Calculated properties

When intermetallic Ni4Al (space group I4/m, tetragonal) is calculated with DFT (PBEsol), the elastic stiffness c33 is 278.7 GPa, the elastic stiffness c44 is 123.8 GPa, the Poisson's ratio (Hill) is 0.322, the longitudinal wave speed cL in a polycrystal is 6.320 km s⁻¹, the S-wave velocity of the polycrystalline material is 3.240 km s⁻¹ and the Debye temperature (elastic) is 488.6 K.
We ran vdW-DF-C09 on strontium palladium phosphide (SrPd2P4) (space group I4/mmm, tetragonal) and found that its elastic stiffness c33 is 143.4 GPa, its elastic stiffness c44 is 22.97 GPa, its Poisson's ratio (Hill) is 0.362, its longitudinal wave speed cL in a polycrystal is 5.225 km s⁻¹, its S-wave velocity of the polycrystalline material is 2.428 km s⁻¹ and its Debye temperature (elastic) is 302.9 K.
When Ba2YO3F (space group P4/nmm, tetragonal) is calculated with BLYP, the elastic stiffness c33 is 126.9 GPa, the elastic stiffness c44 is 26.44 GPa, the Poisson's ratio (Hill) is 0.307, the longitudinal wave speed cL in a polycrystal is 4.810 km s⁻¹, the S-wave velocity of the polycrystalline material is 2.538 km s⁻¹ and the Debye temperature (elastic) is 312.2 K.
We ran N12 on Ta5CN4 (space group P-6m2, hexagonal) and found that its elastic stiffness c33 is 869.1 GPa, its elastic stiffness c44 is 225.1 GPa and its Poisson's ratio (Hill) is 0.222.
We ran DFT (PBEsol) on strontium magnesium zinc germanide (SrMgZnGe2) (space group I-4m2, tetragonal) and found that its elastic stiffness c33 is 87.45 GPa, its elastic stiffness c44 is 28.81 GPa, its Poisson's ratio (Hill) is 0.275, its longitudinal wave speed cL in a polycrystal is 4.323 km s⁻¹, its S-wave velocity of the polycrystalline material is 2.407 km s⁻¹ and its Debye temperature (elastic) is 288.0 K.
We ran DFT (PBEsol) on scandium zinc silicide (Sc3Zn4Si2) (space group P-62m, hexagonal) and found that its elastic stiffness c33 is 186.1 GPa, its elastic stiffness c44 is 97.94 GPa, its Poisson's ratio (Hill) is 0.202, its longitudinal wave speed cL in a polycrystal is 6.330 km s⁻¹, its S-wave velocity of the polycrystalline material is 3.870 km s⁻¹ and its Debye temperature (elastic) is 504.4 K.
When WRuNi2 (space group P4/mmm) is calculated with hybrid DFT (HSE06), the elastic stiffness c33 is 412.8 GPa, the elastic stiffness c44 is 171.5 GPa, the Poisson's ratio (Hill) is 0.298, the longitudinal wave speed cL in a polycrystal is 5.949 km s⁻¹, the S-wave velocity of the polycrystalline material is 3.193 km s⁻¹ and the Debye temperature (elastic) is 459.2 K.
When intermetallic Zr2Co3Al (space group P6_3/mmc, hexagonal) is calculated with DFT (PBEsol), the elastic stiffness c33 is 292.1 GPa, the elastic stiffness c44 is 36.59 GPa, the Poisson's ratio (Hill) is 0.327, the longitudinal wave speed cL in a polycrystal is 5.922 km s⁻¹, the S-wave velocity of the polycrystalline material is 3.003 km s⁻¹ and the Debye temperature (elastic) is 416.8 K.
We ran DFT (PBEsol) on Ga3Al5As6Sb2 (space group R3m, rhombohedral) and found that its elastic stiffness c33 is 128.6 GPa, its elastic stiffness c44 is 31.69 GPa, its Poisson's ratio (Hill) is 0.266 and its HV (empirical estimate) is 5.350 GPa.
We ran DFT (PBEsol) on intermetallic Rh3In4 (space group R-3m, rhombohedral) and found that its elastic stiffness c33 is 223.0 GPa, its elastic stiffness c44 is 47.56 GPa, its Poisson's ratio (Hill) is 0.329, its longitudinal wave speed cL in a polycrystal is 4.599 km s⁻¹, its S-wave velocity of the polycrystalline material is 2.323 km s⁻¹ and its Debye temperature (elastic) is 295.8 K.
When intermetallic Ti4VGa5 (space group P4/mmm, tetragonal) is calculated with DFT (PBEsol), the elastic stiffness c33 is 208.8 GPa, the elastic stiffness c44 is 118.1 GPa, the Poisson's ratio (Hill) is 0.263, the longitudinal wave speed cL in a polycrystal is 5.987 km s⁻¹, the S-wave velocity of the polycrystalline material is 3.396 km s⁻¹ and the Debye temperature (elastic) is 458.4 K.
When Sc4SnBiN2 (space group P-6m2) is calculated with DFT (PBEsol), the elastic stiffness c33 is 207.5 GPa, the elastic stiffness c44 is 60.61 GPa, the Poisson's ratio (Hill) is 0.250, the longitudinal wave speed cL in a polycrystal is 5.539 km s⁻¹, the S-wave velocity of the polycrystalline material is 3.199 km s⁻¹ and the Debye temperature (elastic) is 412.0 K.